Computed values

Crystal; Symmetry; Case; Functional; Remark; Result
KAuO2; Cmcm; (100) surface, 10.8 Å film; r2SCAN+D4; -; surface energy 0.31 J/m²
Ni4La2MgGe3; P-4m2; neutral vacant lanthanum site (VLa), supercell of 30 atoms; GGA-PBEsol; -; density of states within about 0.4 eV of the Fermi level 0.704 states/eV per atom
ordered Hf0.2Ti0.8C; I4/m; (100) surface plane, 10.3 Å thick film; r²SCAN; -; "mean distance to the nearest neighbour 2.089 Å; distance between the film's outermost nuclei 9.585 Å; shortest distance between two atoms 1.939 Å"
AlMnSc; Imma; neutral antisite scandium on the manganese sublattice (ScMn), 36-atom simulation cell, with respect to the elemental phases; GGA-PBEsol; doubtful: the cells may be in different spin or electronic states, so their differences needn't come from the stated change; formation energy 0.51 eV
Fe3Cr3GeAs2; P-62m; (10-10) surface plane, 10.2 Å thick film; r²SCAN; doubtful; work function 4.17 eV
ordered Mg0.5Zn0.5Ga3; P4/mmm; neutral vacant magnesium site (VMg), supercell of 32 atoms; AM05; -; density of states within about 0.4 eV of the Fermi level 0.364 states/eV per atom
MnCaAsH; P4/nmm; -; HSE; -; "density of states within about 0.4 eV of the Fermi level 0.162 states/eV per atom; spin polarisation near the Fermi level -0.78 %; largest spin moment on one atom 4.393 μB"
perovskite YGaO3; Pnma; (100) surface, 11.1 Å film; r2SCAN+D3(BJ)-ATM; -; theoretical smallest direct gap 3.389 eV
W2Mo13; P-1; (010) surface, 12.8 Å film; r²SCAN; doubtful: a label or description may not fit the structure that was computed; surface energy 3.21 J/m²
TaAsO5; -; film with its surfaces parallel to the (100) planes, approximately 10 Å thick, indexed in the ordered unit cell, with S on the outermost O sites; MS0; -; electron affinity 4.90 eV
pyrite-type palladium dinitride; -; -; HSE; -; "theoretical widest gap near the Fermi level 0.256 eV; theoretical gap between filled and empty levels 0.256 eV"
CsAlCl4 (caesium tetrachloroaluminate); Pnma; tellurium at the chlorine position (TeCl) (site 1 of 3), 1-in-32 replacement; HSE; -; substitution energy 3.19 eV